Computed values

crystal  case  method  remark  binding energy Eb of the iridium 4f7/2 level with respect to the Fermi energy after calibration to one experimental line [eV]  Ir 4f7/2 chemical shift referenced to the substrate's own Ir 4f7/2 line [eV]
clean Ir(111)  surface Ir atom (bonded to 9 Ir, and to Cl of the adsorbate; level with the adsorbate-free surface's top heavy atom; one of 4 alike) beside reacted MoOCl4 (split into Cl3MoO (on Ir) and Cl (on Ir)), areal coverage of 0.98 per square nanometer  RPBE ΔSCF on r²SCAN+rVV10 geometries  its lab check passed, but had no case like this; other products may be lower  60.48  -0.33